First-principles data

Y6GeSi2Se3 [No. 12] was studied in r²SCAN, where its mean Bader basin volume (Y) equals 16.1 Å³, its mean Bader basin volume (Ge) equals 34.4 Å³, its mean Bader basin volume (Si) equals 34.3 Å³ and its mean Bader basin volume (Se) equals 33.3 Å³.
Within r²SCAN, AuIn2Ga [R3m] is found to have a mean Bader basin volume (Au) of 26.4 Å³, a mean Bader basin volume (In) of 22.3 Å³ and a mean Bader basin volume (Ga) of 22.6 Å³.
Within r²SCAN, Ti4CoSb2 [No. 140] is found to have a mean Bader basin volume (Ti) of 11.8 Å³, a mean Bader basin volume (Co) of 17.2 Å³ and a mean Bader basin volume (Sb) of 32.3 Å³.
Within r²SCAN+rVV10, Sr4SiAt4 [C2/m] is found to have a mean Bader basin volume (Sr) of 21.9 Å³, a mean Bader basin volume (Si) of 52.6 Å³ and a mean Bader basin volume (At) of 59.0 Å³.